Calculated properties

Formula	Space group	Method	Remark	Result
Ca2PtAu	Amm2	DFT-r2SCAN	metallic, and in good metals electrons carry most of the heat	electronic thermal conductivity κ_e at room temperature estimated using the Wiedemann-Franz law 89 W m-1 K-1; K/G 2.27; longitudinal sound velocity 3.45 km/s; S-wave velocity V_S 1.82 km/s; average sound velocity 2.03 km/s; Debye temperature (Θ_D) 210 K; lower limit of lattice thermal conductivity 0.48 W m-1 K-1
PdVS2	P-6m2	DFT-r2SCAN	metallic, and in good metals electrons carry most of the heat	electronic thermal conductivity at room temperature from the Wiedemann–Franz law (PBEsol) 21 W m-1 K-1; K/G 2.12; longitudinal sound velocity 5.77 km/s; S-wave velocity V_S 3.10 km/s; average sound velocity 3.46 km/s; Debye temperature (Θ_D) 410 K; lower limit of lattice thermal conductivity 1.1 W m-1 K-1
Ca2NiGa	R3m	r2SCAN+rVV10	metallic, and in good metals electrons carry most of the heat	Wiedemann–Franz estimate of the electron thermal conductivity in r2SCAN at room temperature 30 W m-1 K-1; K/G 4.40; longitudinal sound velocity 3.54 km/s; S-wave velocity V_S 1.48 km/s; average sound velocity 1.67 km/s; Debye temperature (Θ_D) 166 K; lower limit of lattice thermal conductivity 0.40 W m-1 K-1
B20 RhSn	-	DFT-r2SCAN	metallic, and in good metals electrons carry most of the heat	electronic thermal conductivity κ_e at room temperature estimated using the Wiedemann-Franz law 15 W m-1 K-1; K/G 2.56; longitudinal sound velocity 4.76 km/s; S-wave velocity V_S 2.41 km/s; average sound velocity 2.70 km/s; Debye temperature (Θ_D) 312 K; lower limit of lattice thermal conductivity 0.80 W m-1 K-1
CaNiIn4	Cmcm	DFT-r2SCAN	metallic, and in good metals electrons carry most of the heat	electronic thermal conductivity κ_e at room temperature estimated using the Wiedemann-Franz law 53 W m-1 K-1; K/G 1.92; longitudinal sound velocity 3.89 km/s; S-wave velocity V_S 2.16 km/s; average sound velocity 2.40 km/s; Debye temperature (Θ_D) 254 K; lower limit of lattice thermal conductivity 0.57 W m-1 K-1
Sc2Ni2Ge3	Cmcm	DFT-r2SCAN	metallic, and in good metals electrons carry most of the heat	electronic thermal conductivity κ_e at room temperature estimated using the Wiedemann-Franz law 12 W m-1 K-1; K/G 1.63; longitudinal sound velocity 5.96 km/s; S-wave velocity V_S 3.46 km/s; average sound velocity 3.84 km/s; Debye temperature (Θ_D) 457 K; lower limit of lattice thermal conductivity 1.1 W m-1 K-1
TiGe	Pnma	DFT-r2SCAN	metallic, and in good metals electrons carry most of the heat	electronic thermal conductivity κ_e at room temperature estimated using the Wiedemann-Franz law 24 W m-1 K-1; K/G 1.75; longitudinal sound velocity 6.19 km/s; S-wave velocity V_S 3.53 km/s; average sound velocity 3.92 km/s; Debye temperature (Θ_D) 464 K; lower limit of lattice thermal conductivity 1.2 W m-1 K-1
L12 Zr3Al	-	DFT-r2SCAN	metallic, and in good metals electrons carry most of the heat	electronic thermal conductivity κ_e at room temperature estimated using the Wiedemann-Franz law 20 W m-1 K-1; K/G 1.73; longitudinal sound velocity 5.52 km/s; S-wave velocity V_S 3.15 km/s; average sound velocity 3.50 km/s; Debye temperature (Θ_D) 378 K; lower limit of lattice thermal conductivity 0.86 W m-1 K-1